DFT results

At the r2SCAN meta-GGA level, Au₄Y₂Mg₃(101̄0) surface in P3̄m1 (8.2 Å film) shows a mean distance to the nearest neighbour of 2.793 Å, a distance between the film's outermost nuclei of 6.177 Å and a shortest distance between two atoms of 2.720 Å.